Computed values

## alpha-quartz SiO2 (space group P3221), P-for-Si substitution, charge 0, spin 1/2, about C2 symmetry, nucleus: O with 1 Si at 1.62 Å and 1 P at 1.67 Å, 1.67 Å from the atom with the most spin, mean of 2 alike
DFT-HSE06 results
remark: this charge is never the stable one
¹⁷O Fermi contact term: -144 MHz
anisotropic ¹⁷O hyperfine coupling constant b (A∥ = a + 2b): -29.2 MHz
oxygen-17 quadrupole coupling constant (QCC): -6.15 MHz
asymmetry parameter η: 0.48
N↑ − N↓ in the atom's Voronoi cell: 0.177 electrons
atomic s spin population ρs (PAW sphere): 0.016 electrons

## monoclinic HfO2, Ni interstitial, charge +1, spin 1/2, about Ci symmetry, nucleus: O with 1 Ni at 1.98 Å and 3 Hf at 2.09 to 2.17 Å, 1.98 Å from the atom with the most spin, mean of 2 alike
PBEsol on HSE06 geometries results
¹⁷O Fermi contact term: -24.9 MHz
anisotropic ¹⁷O hyperfine coupling constant b (A∥ = a + 2b): -9.28 MHz
oxygen-17 quadrupole coupling constant (QCC): -2.44 MHz
N↑ − N↓ in the atom's Voronoi cell: 0.051 electrons

## alpha-Al2O3, vacancy-Si pair (V_Al–Si_Al), charge -1, spin 1/2, about C1 symmetry, nucleus: O with 3 Al at 1.77 to 1.84 Å, 2.7 Å from the atom with the most spin
r2SCAN on HSE06 geometries results
remark: in a test radical the isotropic part was over 25% off the all-electron value
¹⁷O Fermi contact term: -6.02 MHz
anisotropic ¹⁷O hyperfine coupling constant b (A∥ = a + 2b): -6.48 MHz